{"formula": "SrNiSi3", "sg": "I4mm", "case": "(100) surface, 10.4 Å film", "xc": "MGGAC", "mean density of states in a window of roughly ±0.2 eV centred on EF [states/eV per atom]": 0.371}
{"formula": "Ni3CoFe2", "sg": "Cmmm, no. 65", "case": "(100) facet, film thickness 5.2 Å", "xc": "r2SCAN+rVV10", "remark": "doubtful", "mean density of states in a window of roughly ±0.2 eV centred on EF [states/eV per atom]": 0.753, "spin polarization near EF [%]": -73.51}